Crystal & Symmetry & Case & experiment & Theory & Remark & Result \\
\hline
Au₈In₂SnPbSb₄ & Cmmm & - & - & WC & - & density of electronic states g(E) within roughly 0.4 eV on either side of the Fermi level 0.436 states/eV per atom \\
NiRe2O8 & P-3m1 & neutral Ni-on-Re antisite, 33-atom cell, from the pure elements & - & r²SCAN+rVV10 & - & ΔEf 10.09 eV \\
CsYIn₂Br₆ & R3 & neutral V_In defect (site 2 of 2), cell size N_atoms = 30 & - & DFT (r2SCAN) & - & total magnetization of the cell 1 Bohr magnetons; largest local magnetic moment (spin contribution) 0.377 Bohr magnetons \\
TiNb5Ni9 & Cm & - & - & PET-OMat-S (machine-learned potential) & - & ΔHf -0.15 eV/atom \\
NbRu₂Al & Fm3̄m & Pd_Al defect, site fraction 1/8 & - & DFT-PBEsol & - & substitution energy E_sub 2.71 eV \\
Sr₂Pd₂Ga (100) & Fdd2 & 5.1 Å thick layer & - & DFT-PBEsol & - & surface energy per unit area 0.93 J m-2 \\
Y₃AgPd₈Bi₄ & I4/mmm & - & - & DFT-PBEsol & - & computed band gap 0.00 eV \\
orthorhombic iron disulfide & - & - & formation enthalpy -169.45 kJ/mol (marcasite, 298.15 K) & rVV10 & doubtful: it includes the strain energy of another functional's geometry & ΔHf -0.59 eV/atom \\
IrPt4Pd3 & I4/mmm & (100) surface, 9.7 Å film & - & BEEF-vdW & - & computed band gap 0.00 eV \\
SrMgZn₂F₈ (100) & Cmmm & 10.1 Å thick layer & - & DFT-PBEsol & - & ionization energy 8.34 eV \\
YAlCO & R-3m & (11-20) surface, 5.2 Å film & - & N12 & doubtful: it includes the strain energy of another functional's geometry & surface energy per unit area 1.90 J m-2 \\
CdZn₂S₂Te (112̄0) & P3m1 & 4.1 Å thick layer & - & HISS & - & ionization energy 6.69 eV \\
In₃AlP₃Sb & Cm & Te_Sb defect, site fraction 1/4 & - & DFT (r2SCAN) & - & lattice parameter a 15.51 Å; b-axis lattice constant 4.249 Å; c-axis lattice parameter 7.321 Å; average distance from the dopant site to its 4 nearest neighbors 2.812 Å; per-atom volume change ΔV/V0 0.821 % \\
SbPbF₇ & P1̄ & In_Pb defect, site fraction 1/4 & - & DFT (r2SCAN) & - & total magnetization of the cell 1 Bohr magnetons; largest local magnetic moment (spin contribution) 0.227 Bohr magnetons \\
TiSn₄S₅Se₅ & - & neutral V_Se defect (site 4 of 5) in a sheet, cell size N_atoms = 30 & - & r²SCAN+D3(BJ)-ATM & - & ionization energy 6.05 eV \\
hafnium diboride (HfB₂) & - & slab cut parallel to the (101̄1) plane, ≈15 Å thick, Hf → Zr substitution at the outermost Hf sites & - & N12 & - & E_vac − EF 3.78 eV \\
Ru₂Rh₂NiAl₅ (110) & P4mm & 8.4 Å thick layer & - & hybrid DFT (HSE06) & - & density of electronic states g(E) within roughly 0.2 eV on either side of the Fermi level 0.293 states/eV per atom \\
monoclinic manganese metagermanate & - & - & - & DFT-PBEsol & not the ground state & magnetic moment 1.00 μB/atom \\
PbRuO₃ & P2₁/m & - & - & HSE06+D3 & - & hole effective mass (harmonic mean over directions) 0.732 m0 \\
WSnF₅ & C2/c & - & - & DFT (LDA) & - & mean atomic volume 13.8 Å3/atom \\
VAlO₃ & P2₁/m & - & - & PBEsol+DMFT & not the ground state & largest persistent d-electron local moment in the paramagnet 1.952 Bohr magnetons; largest instantaneous d-shell magnetic moment 2.136 Bohr magnetons \\
HfTiN2 & I41/amd & (001) surface, 4.4 Å film & - & DFT (r2SCAN) & - & average nearest-neighbour interatomic distance 2.121 Å; film thickness measured between the outermost atomic centers 2.342 Å; shortest interatomic distance 2.112 Å \\
Sr₄Cu₄ScAl₃N₄ & I4mm & - & - & DFT-PBEsol & - & density of electronic states g(E) within roughly 0.4 eV on either side of the Fermi level 0.267 states/eV per atom; highest Γ-point phonon frequency of the simulation cell 784.3 cm-1; enthalpy of mixing ΔH_mix from the P4/nmm end members SrCuAlN and SrCuScN 3.601 meV per atom \\
Mg₆TiO₈ & Fm3̄m & Sb_Mg defect, site fraction 1/24 & - & DFT-PBEsol & - & substitution energy E_sub 6.91 eV \\
Ti₂TaFe (110) & P4/mmm & 8.4 Å thick layer & - & DFT-PBEsol & - & E_vac − EF 4.35 eV \\
Au₄Zn (101̄1) & R3̄m & 5.0 Å thick layer & - & hybrid DFT (HSE06) & - & density of electronic states g(E) within roughly 0.2 eV on either side of the Fermi level 0.259 states/eV per atom \\
PdNi3 & R-3m & (10-10) surface, 5.9 Å film & - & SOGGA & - & E_vac − EF 4.85 eV \\
iron indium selenide (FeIn₂Se₄) & I4̄ & Bi_Fe defect, site fraction 1/5 & - & BEEF-vdW & - & total magnetization of the cell 15 Bohr magnetons; largest local magnetic moment (spin contribution) 3.172 Bohr magnetons \\
GeSi₈C (112̄0) & R3m & 5.6 Å thick layer & - & optB88-vdW & - & density of electronic states g(E) within roughly 0.2 eV on either side of the Fermi level 0.279 states/eV per atom \\
Rb₂LiVS₄ (010) & Fddd & 13.0 Å thick layer & - & DFT (r2SCAN) & - & surface energy per unit area 0.24 J m-2 \\
AlB2-type zirconium diboride & P6/mmm & Na_Zr defect, 5.56% Na substitution & - & DFT (r2SCAN) & - & density of electronic states g(E) within roughly 0.4 eV on either side of the Fermi level 0.108 states/eV per atom \\
CoPdNi₂ (112̄0) & P6̄m2 & 3.8 Å thick layer & - & SevenNet-0 (machine-learned potential) & - & surface energy per unit area 1.94 J m-2 \\